Compound	Space group	Method	Minimum first-shell coordination distance d_min of Mg [angstrom]	Longest Mg–X distance (X = first-shell neighbor) [angstrom]
Mg2Ta2O7	C2/m, #12	DFT-r2SCAN	2.007	2.280